gamma-molybdenum monocarbide by SOGGA => D(E) averaged from about 0.4 eV below to about 0.4 eV above E_F 0.227 states/eV per atom
ZrVN2 (P3m1) by HSE06 hybrid DFT => D(E) averaged from about 0.4 eV below to about 0.4 eV above E_F 0.360 states/eV per atom, elastic stiffness coefficient c13 173.8 GPa, elastic stiffness coefficient c33 483.3 GPa, elastic stiffness coefficient c44 177.3 GPa
Sc2NiAl8 (P4/mmm), Sc-site Lu (Lu(Sc)), 1 in every 8 substituted by HSE06 hybrid DFT => D(E) averaged from about 0.4 eV below to about 0.4 eV above E_F 0.266 states/eV per atom
WInO4 (Cmmm), neutral W vacancy, 24-atom cell by HSE06 hybrid DFT => D(E) averaged from about 0.4 eV below to about 0.4 eV above E_F 0.174 states/eV per atom